Li6Al2Si (space group P-3m1) was studied in r2SCAN, where its r2SCAN square-wire resistivity ρ (w = 8 nm, T = 300 K) equals 33.6 uOhm cm and its electron–phonon resistivity ρe-ph at room temperature times mass density equals 32.7 μΩ cm g/cm³.

CaMgAg5 (space group I-4m2) was studied in r2SCAN, where its r2SCAN square-wire resistivity ρ (w = 8 nm, T = 300 K) equals 24.5 uOhm cm.

HoVB4 (space group P6/mmm) was studied in r2SCAN, where its r2SCAN square-wire resistivity ρ (w = 8 nm, T = 300 K) equals 23.3 uOhm cm.

Within r2SCAN, CaCoGa2Al4 (space group P4/mmm) is found to have a r2SCAN square-wire resistivity ρ (w = 8 nm, T = 300 K) of 24.2 uOhm cm.

Within r2SCAN, PdGa (space group P2_13) is found to have a r2SCAN square-wire resistivity ρ (w = 8 nm, T = 300 K) of 37.1 uOhm cm.

Within r2SCAN, ZrZnGa4Al10 (space group P4/mmm) is found to have a r2SCAN square-wire resistivity ρ (w = 8 nm, T = 300 K) of 17.6 uOhm cm.

Within r2SCAN, Hf3RuOs2 (space group P4/mmm) is found to have a r2SCAN square-wire resistivity ρ (w = 8 nm, T = 300 K) of 33.8 uOhm cm.

Within r2SCAN, Zr4BeB3N2 (space group R3m) is found to have a r2SCAN square-wire resistivity ρ (w = 8 nm, T = 300 K) of 28.0 uOhm cm.

Within r2SCAN, ScTi3C4 (space group Pm-3m) is found to have a r2SCAN square-wire resistivity ρ (w = 8 nm, T = 300 K) of 20.8 uOhm cm.

ScHfInN (space group P-6m2) was studied in r2SCAN, where its r2SCAN square-wire resistivity ρ (w = 8 nm, T = 300 K) equals 17.3 uOhm cm.

Within r2SCAN, Rb3Zn4As4Br (space group P4/mmm) is found to have a r2SCAN square-wire resistivity ρ (w = 8 nm, T = 300 K) of 30.9 uOhm cm.

Within r2SCAN, Mg2HfRh2Ag (space group P4/mmm) is found to have a r2SCAN square-wire resistivity ρ (w = 8 nm, T = 300 K) of 13.4 uOhm cm.